Relaxed structures from a DFT study of gaseous SeMe(NiPr2); name: (diisopropylamido)(methyl)selenium

They can include metastable forms and fragments. An ion may have rearranged or come apart. Learned potentials proposed many of the starting structures.

The neutral form of SeMe(NiPr2) (7 C, 17 H, 1 N and 1 Se atoms, singlet), relaxed in ωB97X-D3(BJ):
26
pbc="F F F"
Se -0.207 0.783 1.599
C 1.607 0.738 2.274
H 2.272 1.308 1.613
H 1.954 -0.299 2.361
H 1.589 1.206 3.27
C -1.281 1.586 -1.426
C 0.043 0.844 -1.206
C 1.215 1.826 -1.18
N 0.081 -0.024 -0.019
C -0.397 -1.409 -0.16
C 0.396 -2.338 0.759
C -1.905 -1.599 0.045
H -1.237 2.19 -2.346
H -1.482 2.266 -0.583
H -2.128 0.891 -1.518
H 0.199 0.161 -2.059
H 2.169 1.289 -1.069
H 1.248 2.416 -2.109
H 1.109 2.528 -0.338
H -0.156 -1.684 -1.202
H 1.476 -2.234 0.578
H 0.193 -2.099 1.815
H 0.109 -3.388 0.59
H -2.185 -2.654 -0.1
H -2.189 -1.311 1.07
H -2.493 -0.993 -0.659

The cation of SeMe(NiPr2) (7 C, 17 H, 1 N and 1 Se atoms, charge +1, doublet), relaxed in ωB97X-D3(BJ):
26
pbc="F F F"
Se 0.729 1.961 0.355
C 0.74 2.041 2.272
H 1.142 3.043 2.483
H -0.277 1.964 2.677
H 1.412 1.283 2.692
C 1.467 -0.152 -2.016
C 0.06 -0.044 -1.428
C -0.843 0.915 -2.204
N 0.122 0.329 0.011
C -0.339 -0.638 1.034
C 0.501 -1.914 0.975
C -1.841 -0.885 0.876
H 1.402 -0.542 -3.042
H 2.097 -0.834 -1.427
H 1.961 0.831 -2.062
H -0.402 -1.04 -1.433
H -0.401 1.921 -2.281
H -1.835 0.998 -1.736
H -0.975 0.535 -3.228
H -0.171 -0.165 2.007
H 0.194 -2.578 1.797
H 1.572 -1.694 1.094
H 0.354 -2.464 0.034
H -2.409 0.056 0.929
H -2.079 -1.388 -0.073
H -2.182 -1.539 1.693

The anion of SeMe(NiPr2) (7 C, 17 H, 1 N and 1 Se atoms, charge -1, doublet), relaxed in ωB97X-D3(BJ):
26
pbc="F F F"
Se 0.884 0.46 2.992
C 1.168 -1.477 2.807
H 0.451 -1.93 2.099
H 2.186 -1.696 2.442
H 1.042 -1.989 3.775
C 1.838 -0.301 -0.791
C 0.796 0.813 -0.968
C 1.191 1.783 -2.081
N -0.479 0.196 -1.292
C -1.251 -0.136 -0.108
C -2.125 -1.357 -0.389
C -2.095 1.087 0.279
H 1.557 -0.963 0.04
H 1.937 -0.892 -1.717
H 2.814 0.141 -0.535
H 0.745 1.34 0.004
H 2.163 2.254 -1.86
H 1.266 1.253 -3.045
H 0.438 2.58 -2.19
H -0.587 -0.327 0.758
H -2.718 -1.623 0.501
H -1.503 -2.225 -0.659
H -2.813 -1.157 -1.229
H -2.681 0.858 1.183
H -2.779 1.368 -0.54
H -1.446 1.941 0.524
